{"compound": "Re5As4", "space_group": "I4/m", "method": "PBE", "V/N [A^3/atom]": 17}
{"compound": "Sr2ZrTiO6", "space_group": "P4/mmm, tetragonal", "system": "under an applied pressure of 3 GPa", "method": "CHGNet 0.3.0+D3(BJ) (machine-learned potential)", "V/N [A^3/atom]": 13}
{"compound": "HfVTiN3", "space_group": "P3m1, trigonal", "method": "PBEsol", "V/N [A^3/atom]": 10}
{"compound": "Hf3NbSe8", "space_group": "Pm-3m, cubic", "system": "under an applied pressure of 4.5 GPa", "method": "CHGNet 0.3.0 (machine-learned potential)", "V/N [A^3/atom]": 23}